Formula, Case, Theory, Remark, Reacting B-O distance at the transition state [Å], Reacting Mo-N distance at the transition state [Å], Reacting B-N distance at the transition state [Å]
amorphous Si3N4 surface with 4.3 NH2 nm⁻² and 4.3 NH nm⁻², "reaction N-[C6H12BO2]* + MoO2Cl2 → N-MoOCl2(O[C6H12BO2])* at a full inhibitor layer of pinacolborane (bound by HBpin + H* → BC6H12O2* + H2; 1.7 per nm²), less one molecule per cell,, 1.16 nm² of surface per supercell", r2SCAN+rVV10, one patch of a glass that a learned potential made; the slab has a lower form, 1.40, 2.11, 2.11